AsCl$_2$ + H⁺ + 2e⁻ channel in the electron ionization of gas-phase AsHCl$_2$ by CCSD(T)//ωB97X-D3(BJ) (remark: not checked against measurements) → 0 K thermochemical limit for the reaction 16.38 eV
α-quartz SiO$_2$ (space group P3$_2$21), Si-site C (C$_\text{Si}$), charge 0, C2 symmetry by HSE06 at r2SCAN's lattice → mean C–O distance (defect C to 4 O neighbours) 1.382 Å
bare W(110), MoO2Cl2 adsorbed on a full inhibitor layer of 3-hexyne (bound by hexyne → C6H9* + ½ H2; 3.4 per nm²), 1.48 nm² cell by rev-vdW-DF2//r2SCAN+rVV10 (remark: not checked against measurements) → molecular E$_{ads}$, negative for exothermic adsorption -0.51 eV
gaseous WBr2, name: tungsten dibromide by ωB97X-D3(BJ) → center-to-ligand W-Br separation 2.407 Å, Br-W-Br bond angle 141 degrees
gaseous W(vinyl)F5, name: pentafluoro(vinyl)tungsten by binary-encounter-Bethe (BEB) theory on Hartree-Fock orbitals with an ωB97M-V threshold (remark: not checked against measurements; Hartree-Fock's electronic state may differ from DFT's) → electron-impact TICS at 12 eV 0.113 Å², electron-impact TICS at 15 eV 0.545 Å², electron-impact TICS at 20 eV 1.69 Å², electron-impact TICS at 30 eV 5.38 Å², electron-impact TICS at 50 eV 9.46 Å², electron-impact TICS at 70 eV 11.1 Å²
cation-codoped polar orthorhombic Hf$_{0.5}$Zr$_{0.5}$O$_2$ containing Lu (3.12% of cation sites) and Ta (3.12% of cation sites), stress-free, one quasi-random Hf15Zr15LuTaO64 cell, uniform polarization reversal with the polar and spacer layers swapping roles by DFT-PBEsol (remark: not checked against measurements; another path to the same state is lower) → energy barrier for polarization reversal 91.6 meV per formula unit
IrCl(CO)$_3$ + HCOOH → Ir(HCOO)(CO)$_3$ + HCl (gas-phase protonolysis) by collision-limit rate theory on PBE0-D3(BJ)//ωB97X-D3(BJ) (remark: the same calculation in ωB97M-V missed its lab check on rates; no saddle was found, and the real rate may be far lower; a second search found a slower path, over a saddle) → decadic logarithm of an upper limit on the reaction rate constant in cm³ per molecule per second at 100 °C in the high-pressure limit -17.1, decadic logarithm of an upper limit on the reaction rate constant in cm³ per molecule per second at 200 °C in the high-pressure limit -15.7, decadic logarithm of an upper limit on the reaction rate constant in cm³ per molecule per second at 300 °C in the high-pressure limit -14.8, decadic logarithm of an upper limit on the reaction rate constant in cm³ per molecule per second at 400 °C in the high-pressure limit -14.1
HfO$_2$ (space group P2$_1$/c), baddeleyite structure, axes a < b < c, β = 100°, in shear on (110) along [00-1], other stresses relaxed by RPBE → true shear stress at a shear strain of 8.3% 4.82 GPa, true shear stress at a shear strain of 8.8% 4.63 GPa, true shear stress at a shear strain of 9.2% 4.28 GPa, true shear stress at a shear strain of 9.6% 3.73 GPa, true shear stress at a shear strain of 10.5% 2.62 GPa
Al (space group Fm$\bar{3}$m), Al-vacancy-assisted migration of Al-site Si, path: the lowest for long-range travel by DFT-r2SCAN (remark: a rival form or path lies close; the same calculation in PBEsol missed its lab check) → lowest principal component of the activation elastic dipole tensor, transition state minus the orientation average of the ground state (positive if the crystal expands) 0.5 eV, middle eigenvalue of ΔP = P$_{saddle}$ − ⟨P$_{ground}$ state⟩, with ⟨ ⟩ the average over orientations (positive for lattice expansion) 0.7 eV, highest principal value of the activation elastic dipole tensor (saddle point minus orientation-averaged ground state, positive for expansion) 5.0 eV
interstitial H in amorphous In-Ga-Zn-O with an In:Ga:Zn atomic ratio of 2:2:1, mean over sites by HSE06 (relaxed in HSE06) (remark: a learned potential made the glass; not checked against measurements) → lowest single-hop barrier for proton transfer to another O, charge +1 0.68 eV
perovskite CaTiO3 with 2 Y for Ti and 1 O vacancy in 8 formula units, lowest arrangement found, stress-free, space group P1, pseudocubic axes a ≤ b ≤ c by r2SCAN+rVV10 (remark: not checked against measurements; includes local shifts around the defects) → average polar displacement of Ti along a 0.025 Å, average Ti polar off-centering along b 0.092 Å, average polar shift of Ti in the c direction 0.094 Å
HfZrO4 (space group Cmmm), Pb on Zr's site by DFT-r2SCAN (remark: this charge state isn't settled) → Pb–O nearest-neighbour bond length for charge +1 2.13 Å, Pb off-site displacement, q = +1 0.09 Å
zinc blende AlN with Zn on 4.17% of the cation sites and Ta on 2.08% of the cation sites, stress-free, one quasi-random Al45Zn2TaN48 cell by r2SCAN+rVV10 → mean net Bader charge of Al 2.49 e, mean net Bader charge of Ta 2.50 e, mean net Bader charge of Zn 1.07 e, mean net Bader charge of N -2.43 e
amorphous indium-gallium oxide (2:1 In:Ga), O atom (bonded to 3 In and 1 Ga; 2.64 Å from the defect) at an O vacancy holding two H (charge +2; as one H on metal and a hydroxyl; the missing O was bonded to 4 In; nearest metals In at 2.1 Å, In at 2.2 Å, In at 2.3 Å, In at 2.6 Å and In at 3.6 Å) by DFT-r2SCAN (remark: such values missed their lab check; a learned potential made the glass) → C_Q(¹⁷O) 1.86 MHz, electric field gradient asymmetry parameter 0.54
low-density amorphous structure of InGaZnO$_4$ at 5.24 grams per cubic centimetre, O atom (bonded to 3 In and 1 Zn at 2.04 to 2.30 Å), defect-free, quenched sample 2 by DFT-r2SCAN (remark: such values missed their lab check; a learned potential made the glass) → C_Q(¹⁷O) 3.75 MHz, electric field gradient asymmetry parameter 0.52
LaPd (space group Cmcm) by r2SCAN with spin–orbit coupling (remark: not checked against measurements) → electron-phonon coupling parameter 0.455, a-axis transport EPC constant 0.460, transport electron-phonon coupling constant λ$_{tr}$ along b 0.449, transport electron-phonon coupling strength λ$_{tr}$ for current along c 0.444, logarithmically averaged phonon energy ħω_log 8.04 meV
a-Si$_3$N$_4$ with 4.3 NH$_2$/nm² and 4.3 NH/nm², reaction Ru(tmm)(CO)3 → Ru(tmm)(CO)2* + CO (Ru(tmm)(CO)3 = tricarbonyl(trimethylenemethane)ruthenium) at a full inhibitor layer of benzenethiol (bound by PhSH + NH2* → C6H5S* + NH3; 3.4 per nm²), less one molecule per cell,, 1.16 nm² cell by r2SCAN+rVV10 (remark: an unconfirmed saddle; one patch of a glass that a learned potential made; the slab has a lower form) → QTAIM charge of the reacting N atom at the transition state -1.55 e, QTAIM charge of the reacting Ru atom at the transition state 0.87 e, QTAIM charge of the reacting C atom at the transition state 1.07 e
surface reaction N$_2$H$_4$* → NH$_2$NH* + H* over Rh(111) in the presence of 1.3 adsorbed acac groups per nm², 1.57 nm² cell, acac: acetylacetonate by optB88-vdW//rev-vdW-DF2 (remark: not checked against measurements) → reaction energy relative to isolated adsorbed species, without coadsorbate interactions -0.16 eV
Si$_3$N$_4$ on polar Al$_{0.25}$Ga$_{0.75}$N surfaces, N atom (bonded to 3 Si at 1.71 to 1.80 Å; 0.0 Å from the defect's centre; 3.2 Å into the amorphous Si3N4 from the interface at the metal face (0001) of Al0.25Ga0.75N) at an N dangling bond (backed by two Si) (charge -1; 3.2 Å into the amorphous Si3N4 from the interface at the metal face (0001) of Al0.25Ga0.75N) in a stack by r2SCAN ΔSCF on HSE06 geometries (remark: atoms' shifts narrowly missed their lab check; one small model of the interface; the defect has rebonded away from its first site) → N 1s core-level shift (CLS) referenced to the same atom in the defect-free cell -1.03 eV
alpha-Al$_2$O$_3$, vacancy–F complex (v$_\text{Al}$–F$_\text{O}$), charge 0, spin 1, about C1 symmetry, nucleus: O with 4 Al at 1.86 to 2.07 Å, 2.29 Å from the atom with the most spin by r2SCAN on HSE06 geometries → e²qQ/h for ¹⁷O 3.31 MHz, Voronoi spin population of the atom 0.147 electrons
H interstitial in amorphous Ga-Zn-O (Ga:Zn = 5:1), charge -1, with H bonded to Zn at 1.61 Å, Ga at 1.75 Å, and 2.35 Å from the nearest O by DFT-r2SCAN (remark: a learned potential made the glass; this method's wavenumbers just missed their lab check) → frequency of the highest harmonic H mode 1668 1/cm, Bader charge of the hydrogen atom -0.44 e
6-atom W cluster on the bare TaC(100) surface, unreacted with the surface by DFT-PBEsol (remark: the same calculation in r2SCAN+rVV10 missed its lab check; a larger cell may hold a lower, longer shape) → energy of the heaped or upright form less the flat-lying form 0.68 eV
an isolated pair of neutral C and Pb atoms, lowest electronic state found, relative to the separate atoms by scalar-relativistic PBE0 (remark: not checked against measurements; lacks spin-orbit coupling, which matters here) → interaction potential at an internuclear distance of 0.8 Å 158.3 eV, interaction potential at an internuclear distance of 0.9 Å 97.19 eV, interaction potential at an internuclear distance of 1 Å 60.40 eV, interaction potential at an internuclear distance of 1.1 Å 37.42 eV, interaction potential at an internuclear distance of 1.2 Å 22.73 eV, interaction potential at an internuclear distance of 1.3 Å 13.24 eV
H-covered 4H-SiC(0001) with bilayer steps, band of the bend of SiH bonded to three C (2 modes per cell) at the reacting site before the step H* + H* → H2(g) (at an atom of a step's edge and the lower terrace's nearest (C-H and Si-H); with very narrow terraces), 2.6 nm² cell by r2SCAN+rVV10 (remark: less sure, as it couples to atoms that were held) → ω$_{harm}$ (intensity-weighted mean) 811 1/cm, harmonic wavenumber after deuteration (H → D) 605 1/cm